{"compound": "orthorhombic Pd2S3(001) surface", "space_group": "Pmmn, no. 59", "method": "r²SCAN+rVV10", "surface formation energy [J/m^2]": 0.15}
{"compound": "Ca4N2ClF", "space_group": "R-3m", "method": "DFT-r2SCAN", "ρ_calc [g/cm^3]": 2.95, "energy relative to competing phases [meV atom⁻¹]": 6, "cohesive energy [eV atom⁻¹]": 4.55}